DFT-r2SCAN run on rubidium hexafluoroantimonate(01-12) slab (R-3), F termination above F finished: F surface-atom displacement along the outward normal, referenced to the slab center = 0.00 Å
r2SCAN with HSE06 band edges run on Hf2 O5 Se2 Y2 (I4/mmm), Pm on the Y site (PmY), in the growth that favours it most finished: ΔH_f (E_F = E_VBM + E_g/2) = -0.03 eV
DFT-HSE06 run on ordered Hf0.5Zr0.5O2 (Pc), Ta on the Hf site (TaHf), an ordered alloy finished: metastable charge-state transition level (-/2-) referenced to the VBM = 5.23 eV, metastable charge-state transition level (-/2-) under the CBM = 0.35 eV
r2SCAN with HSE06 band edges run on Ba1 P8 (P-1), O on the P site (OP), site 2i at 0.1 0.38 0.67, in the growth that favours it most finished: ΔH_f (E_F = E_VBM + E_g/2) = 1.88 eV